Simulation summary

ωB97X-D3(BJ) run on gaseous AuI⁻, doublet, anion of: gold monoiodide finished: Au-I distance = 2.657 Å